At the r2SCAN+rVV10 level, CuP4Se3Cl (P21/c) shows a band centre from the valence band top (filled shells, Cl 3p) of -2.94 eV. At the r2SCAN+U level, RbPuBr3 (Pnma) shows a band centre from the valence band top (filled shells, Br 4p) of -4.98 eV.